Computed values

## gaseous CrBr3, name: chromium tribromide
B2GP-PLYP-D3(BJ)//ωB97X-D3(BJ) results
remark: not checked against measurements
ionization energy without geometry relaxation: 10.48 eV
vertical electron affinity: 3.18 eV
adiabatic electron affinity EA_ad: 3.82 eV

## tetragonal perovskite barium metatitanate, sodium-on-barium substitution
r²SCAN with HSE06 band edges results
remark: the perfect host is probably unstable at 0 K; the host's gap is unsure; the carriers probably lie mostly on the host's atoms; this method missed its lab check
ε(-/+) − E$_{v}$: 0.44 eV
E$_{c}$ − ε(-/+): 2.87 eV

## amorphous SiO2 with 4.1 OH per nm², band of the antisymmetric Hf-Cl stretch of Cl bonded to Hf (one mode per cell) at the reacting site before the step O-H* + O-HfCl3* → (O)2HfCl2* + HCl (earlier: HfCl4 binds at O-H and loses Cl as HCl), 1.5 nm² cell
GGA-PBEsol results
remark: one small patch, and a learned potential made the glass
⟨d⟩ of the stretching bonds: 2.385 angstrom

## bixbyite In2O3 in Ia-3, Mn on In's site, on the 24d site with 6 O neighbours at a mean 2.19 Å
HSE06 results
remark: a further charge may be stable; a charge may not be stable; the carriers may be the host's own; this method missed its lab check
highest stable defect charge state: 2 e

## elementary step CH$_{3}$* + * → CH$_{2}$* + H* on Al$_{3}$Ti(110) with Al termination
RPBE//rev-vdW-DF2 results
activation energy from the adsorbed reactant: 1.29 eV

## amorphous Al$_{2}$O$_{3}$ surface at a coverage of 7.2 OH per nm², surface O atom (bonded to 3 Al; accepting an H bond from O; 2.9 Å below the adsorbate-free surface's top heavy atom) beside intact adsorbed AlCl3, surface concentration Γ = 0.90 nm⁻²
HSE06 ΔSCF on r²SCAN+rVV10 geometries results
remark: its lab check passed, but had no case like this; one small patch, and a learned potential made the glass; the surface is metastable, as it has a lower form; a bond of the surface opens
E$_{B}$(O 1s) (adsorbate-free surface E$_{vac}$ = 0, calibrated to one experimental line): 535.90 eV
oxygen 1s core-electron binding energy shift (ΔCEBE) from the same level in the substrate: -0.09 eV

## amorphous oxide of In and Zn in the atomic ratio 1:1, O atom (bonded to 4 In at 2.15 to 2.27 Å), melt-quench model no. 2, without defects
HSE06 on r²SCAN geometries results
remark: such values missed their lab check; a learned potential made the glass
C_Q (e²qQ/h) of ¹⁷O: 3.06 MHz

## the gas-phase insertion TiBr4 + SiCl2 → Ti(SiBrCl2)Br3
ωB97M-V//ωB97X-D3(BJ) results
Eckart tunneling coefficient of the highest-lying transition state at 100 °C: 1
Eckart tunneling coefficient of the highest-lying transition state at 200 °C: 1
Eckart tunneling coefficient of the highest-lying transition state at 300 °C: 1
Eckart tunneling coefficient of the highest-lying transition state at 400 °C: 1

## nickel monosilicide in Pnma, no. 62, free-standing 1.17 nm thick (010) film, 7 atomic layers thick, top surface covered by an ordered oxygen overlayer at 3.5 atoms nm⁻², T = 300 K, current ∥ [100]
RPBE on rescaled r²SCAN geometries results
remark: not checked against measurements
Sharvin conductance per unit width: 6.95 G₀/nm
ballistic conductance normalised to cross-sectional area: 0.454 ×10¹⁵ S/m²
ballistic conductance per unit area relative to bulk: 0.712
conductivity relative to bulk at the same constant relaxation time: 0.441
ballistic conductance ratio G/G$_{clean}$ (same crystallographic direction): 0.778

## TS of the protolysis TiBr4(g) + (CH3)2NNH2(g) → Ti(CH3N(CH3)NH)Br3(g) + HBr(g), singlet pathway
ωB97X-D3(BJ) results
modulus of the imaginary frequency ω‡: 82 1/cm
sum of Hirshfeld charges on the atoms of the first reactant: -0.42 e

## metallic silver in Fm$\bar{3}$m, no. 225, free-standing 0.98 nm diameter [111] nanowire, 31 atoms per unit cell
r²SCAN results
mean bond-length relaxation (d$_{relaxed}$ − d$_{ideal}$)/d$_{ideal}$ from the ideal cut: -1.5 %
largest center-to-center distance between atoms across the nanowire: 8.5 angstrom

## an interstitial N2 molecule in amorphous In-Ga-Zn oxide (In:Ga:Zn = 4:1:1), mean over sites beside voids, Fermi level at the conduction band minimum, against N2 gas
HSE06 (relaxed in HSE06) results
remark: a learned potential made the glass; not checked against measurements; without dispersion
E^f (q = 0): 1.34 eV